Simulation summary

Formula & Symmetry & Case & Method & Frequency below which heat is carried (50%) [cm-1] & Frequency below which heat is carried (90%) [cm-1] \\
\hline
CuAlGeTe4 & I-4 & at 600 K & r²SCAN+rVV10 & 34 & 67 \\
niobium gallium carbide MAX phase & - & at a temperature of 300 K & DFT-r2SCAN & 79 & 212 \\
tetragonal SnGaCuSe$_{4}$ & I$\bar{4}$, tetragonal & at a temperature of 600 K & r²SCAN+rVV10 & 35 & 61 \\
monoclinic Sc$_{2}$MnSe$_{4}$ & C2/m, monoclinic & at a temperature of 300 K & DFT-r2SCAN & 57 & 169 \\